| compound | space group | theory | V/N [A^3/atom] |
|---|---|---|---|
| tetragonal GaTiTaO6 | No. 102 | DFT-r2SCAN | 11 |